First-principles data

r²SCAN+rVV10 run on hydroxylated monoclinic HfO2(-111), with 2.3 terminal OH and 2.3 bridging OH per nm², reaction O-Hf(C5H5)(NMe2)2* + O3 → O-Hf(C5H5)(NMe2)(NMeCH2-OOOH)* (oxidant's insertion; following O-H* + HfCp(NMe2)3 → O-Hf(C5H5)(NMe2)2* + HNMe2; the grafted Hf is bonded to two O of the surface), 1.31 nm² cell finished: zero-point correction to the transition-state energy (relative to the separated reactants) = -0.11 eV, zero-point correction to the reaction energy (from the separated reactants to the product) = 0.12 eV
r²SCAN+rVV10 run on CoCp(CO)2 adsorbed on Ir(111), with a quarter layer of O in fcc hollows (2×2), undissociated, 0.98 molecules/nm² (remark: not checked against measurements; partly dissociated, with a bond stretched by over 18%; at best metastable, as a reacted form is lower in r2SCAN+rVV10; a bond of the surface opens) finished: adsorption energy (negative if bound) = -2.39 eV
r²SCAN with HSE06 band edges run on 3C-silicon carbide (space group No. 216), zirconium on the silicon site finished: only stable charge = 0.00 e
DD-RSH-CAM run on cubic strontium titanate, carbon on the oxygen site finished: distance from the C atom to its nearest neighbour, O (charge +4) = 1.26 Å, displacement of the C atom from the lattice site (charge +4) = 1.04 Å, distance from the C atom to its nearest neighbour, Ti (charge -2) = 1.87 Å, displacement of the C atom from the lattice site (charge -2) = 0.12 Å
r²SCAN+rVV10 run on polar orthorhombic (Pca21) ZrO2, (101) film at -3% biaxial strain, single domain, axis 1 the long one and 3 along the polarization as counted from fluorite (remark: not checked against measurements) finished: piezoelectric constant e33 = -2.29 C/m², piezoelectric constant e31 = -1.49 C/m², piezoelectric constant e32 = -2.74 C/m², piezoelectric constant e15 = -0.24 C/m², piezoelectric constant e24 = 0.70 C/m²
HSE06 ΔSCF on r²SCAN geometries run on β-silicon nitride, native nitrogen interstitial, charge -1, on the N site with 3 Si at 1.73 to 1.74 Å, atom: N with 1 N at 1.54 Å and 3 Si at 1.70 to 2.15 Å, part of the defect (remark: such values missed their lab check) finished: core-level N 1s binding-energy shift (relative to the mean over N's sites in the perfect crystal) = -0.78 eV
DFT-PBEsol run on C16 copper dialuminide, niobium on the aluminum site (remark: not checked against measurements) finished: change in formation energy at a hydrostatic volume change of -1.5% = 3 meV, change in formation energy at a hydrostatic volume change of +1.5% = 0 meV, change in formation energy at -2% biaxial strain in the (001) plane = -42 meV, change in formation energy at +2% biaxial strain in the (001) plane = -17 meV, change in formation energy at -1% strain under uniaxial stress along [100] = -11 meV, change in formation energy at +1% strain under uniaxial stress along [100] = -1 meV
r²SCAN with HSE06 band edges run on germanium-I, substitutional gold dopant (remark: a further charge may be stable; this method missed its lab check) finished: lowest stable charge = -1 e
B2GP-PLYP-D3(BJ)//ωB97X-D3(BJ) run on loss of F⁻ from MoO2FCl on gas-phase electron attachment to leave neutral MoO2Cl (remark: not checked against measurements) finished: thermochemical threshold energy at 0 K = 2.28 eV
DFT (r2SCAN) run on oxygen interstitial (O_i) in a-In-Ga-Zn-O with In:Ga:Zn = 5:1:6, site-averaged (remark: a learned potential made the glass; not checked against measurements, and a related check on crystals missed) finished: transition level above valence band (0/-2) = 0.54 eV
r²SCAN+rVV10//rev-vdW-DF2 run on surface reaction MoO2Br2* + Si* → MoO2Br* + SiBr* on the Si-terminated (112) surface of tetragonal MoSi2 (remark: this method puts whole depositions too far uphill; the surface itself rearranges) finished: reaction energy (each species adsorbed separately) = -0.74 eV
ωB97M-V//ωB97X-D3(BJ) run on the gas-phase ion-pair formation e⁻ + nPrCHO → CH2CHO⁻ + C2H5⁺ + e⁻, parent molecule: butanal (remark: not checked against measurements) finished: thermochemical threshold energy at 0 K = 9.67 eV
DFT (r2SCAN) run on 6.25 cat.% Sn-doped tetragonal HfO2 (P42/nmc) with 3.12% uncompensated O vacancies per O site, stress-free, Hf30Sn2O62 SQS supercell, one configuration (remark: the same calculation in r2SCAN+rVV10 missed its lab check; the tetragonal cell is distorted, and is tetragonal only on average; the cell is held, and may deform if free) finished: mean static permittivity (at fixed strain) = 41.8, lowest principal static permittivity (at fixed strain) = 19.8, middle principal static permittivity (at fixed strain) = 49.6, highest principal static permittivity (at fixed strain) = 56.0
r²SCAN+rVV10 run on Y substituting for Zr paired with an O vacancy at the 180° domain wall on (010) in polar orthorhombic (Pca2₁) ZrO2, with tetragonal displacements inverted across the wall and no slip of the polar layers, giving local Pbca order, defect associate of charge +1 occupying (0, 0, 0) and (-0.25, -0.25, -0.25) in reduced coordinates of the nonpolar parent, 3-fold oxygen site, 54 Å² of wall per associate, wall motion taking oxygen across the cation plane (remark: not checked against measurements; a lower path may be missing; a well on the path isn't counted; uncorrected for its images' field, which can attract the wall) finished: highest overall climb for the wall to pass the defect (easier direction) = 0.765 eV, highest overall climb for the wall to pass the defect (harder direction) = 1.479 eV
scalar-relativistic ωB97M-V run on an isolated pair of neutral Br and In atoms, lowest electronic state found, relative to the separate atoms (remark: not checked against measurements) finished: interaction energy (1.3 Å apart) = 53.34 eV, interaction energy (1.4 Å apart) = 34.75 eV, interaction energy (1.5 Å apart) = 22.15 eV, interaction energy (1.6 Å apart) = 13.50 eV, interaction energy (1.8 Å apart) = 3.442 eV, interaction energy (2 Å apart) = -1.223 eV
DFT (r2SCAN) run on amorphous 10:1:1 indium-gallium-zinc oxide, Ga atom (bonded to 4 O at 1.82 to 1.84 Å), no defects, quench #1 (remark: such values missed their lab check; a learned potential made the glass) finished: quadrupole coupling C_Q of ⁷¹Ga = -11.7 MHz, field-gradient asymmetry η = 0.53